Calculated properties

## In4BrClI2 [Cm]
LAK results
remark: doubtful: it includes the strain energy of another functional's geometry
mixing enthalpy with respect to C2/m In2ClI and C2/m In2BrI: 1.688 meV/atom